First-principles data

We ran DFT-r2SCAN on monoclinic MgO₄Sb₂ [P2₁/c] and found that its net magnetic moment μ is 0.0 μ_B/atom.
We ran DFT-r2SCAN on orthorhombic LiSn₆Y₂ [Cmmm] and found that its net magnetic moment μ is 0.0 μ_B/atom.
When cubic potassium cesium antimonide is calculated with r2SCAN+rVV10, the net magnetic moment μ is 0.0 μ_B/atom.
When ottemannite ditin trisulfide [Pnma] is calculated with HSE06+D3, the net magnetic moment μ is 0.0 μ_B/atom.
We ran r2SCAN+rVV10 on PbNbSe2 [P63/mmc] and found that its net magnetic moment μ is 0.0 μ_B/atom.
When SbSeI [Pmn21] is calculated with r2SCAN+rVV10, the net magnetic moment μ is 0.0 μ_B/atom.
We ran DFT-r2SCAN on monoclinic C₄NNbTi₄ [C2/m] and found that its net magnetic moment μ is 0.0 μ_B/atom.
We ran r2SCAN+rVV10 on HgAlS2 [C2/m] and found that its net magnetic moment μ is 0.0 μ_B/atom.
We ran DFT-r2SCAN on Hg3Se2F2 [I213] and found that its net magnetic moment μ is 0.0 μ_B/atom.
When hexagonal Li₃NaPt₂ [P-6m2] is calculated with r2SCAN+rVV10, the net magnetic moment μ is 0.0 μ_B/atom.
We ran DFT-r2SCAN on Cu3Be2H [I4/mmm] and found that its net magnetic moment μ is 0.0 μ_B/atom.
We ran r2SCAN+rVV10 on orthorhombic CaLu₂Po₄ [Imma] and found that its net magnetic moment μ is 0.0 μ_B/atom.
When trigonal MgPbSe₂ [P3m1] is calculated with rev-vdW-DF2, the net magnetic moment μ is 0.0 μ_B/atom.
We ran r2SCAN+rVV10 on triclinic B₂F₇Na [P1] and found that its net magnetic moment μ is 0.0 μ_B/atom.
When orthorhombic HLa₂LiO₃ [Immm] is calculated with r2SCAN+rVV10, the net magnetic moment μ is 0.0 μ_B/atom.
When tetragonal Cl₄Na₂Pt [P4/m] is calculated with DFT-r2SCAN, the net magnetic moment μ is 0.0 μ_B/atom.
When hexagonal K₂W₄O₁₃ (dipotassium tetratungstate) [P6] is calculated with DFT (LDA), the net magnetic moment μ is 0.0 μ_B/atom.
We ran DFT-r2SCAN on tetragonal BaLi₂Se₄Sn [I-42m] and found that its net magnetic moment μ is 0.0 μ_B/atom.
When tetragonal Fe₂GePd [P4/mmm] is calculated with DFT-r2SCAN, the net magnetic moment μ is 1.4 μ_B/atom.
When Sr3SnCl8 [I4/mmm] is calculated with r2SCAN+rVV10, the net magnetic moment μ is 0.0 μ_B/atom.
We ran DFT-r2SCAN on ScMg2Ga2Al5 [Cmmm] and found that its net magnetic moment μ is 0.0 μ_B/atom.
When PdCuBe2 [P4/mmm] is calculated with DFT-r2SCAN, the net magnetic moment μ is 0.0 μ_B/atom.
We ran DFT-r2SCAN on Sr4Zr3(CN2)10 [P21212] and found that its net magnetic moment μ is 0.0 μ_B/atom.
We ran r2SCAN+rVV10 on orthorhombic AlAs₂Na₃ [Ibam] and found that its net magnetic moment μ is 0.0 μ_B/atom.
We ran DFT-PBEsol on tetragonal BC₂Ca₃ [P4₂/mnm] and found that its net magnetic moment μ is 0.0 μ_B/atom.
We ran DFT-r2SCAN on rhombohedral Al₃B₈Re [R-3m] and found that its net magnetic moment μ is 0.0 μ_B/atom.
When tetragonal Te₄Zr [P4/mcc] is calculated with r2SCAN+rVV10, the net magnetic moment μ is 0.0 μ_B/atom.
When tetragonal Au₂Zn [I4/mmm] is calculated with DFT-r2SCAN, the net magnetic moment μ is 0.0 μ_B/atom.
When Ac3Th [P4/mmm] is calculated with DFT-r2SCAN, the net magnetic moment μ is 0.0 μ_B/atom.
When monoclinic O₆PdSr₂Ti [C2/m] is calculated with DFT-PBEsol, the net magnetic moment μ is 0.0 μ_B/atom.
We ran r2SCAN+rVV10 on orthorhombic CuGaTe₂ (copper gallium ditelluride) [Pna2₁] and found that its net magnetic moment μ is 0.0 μ_B/atom.
When TiP-type zirconium monoarsenide is calculated with r2SCAN+rVV10, the net magnetic moment μ is 0.0 μ_B/atom.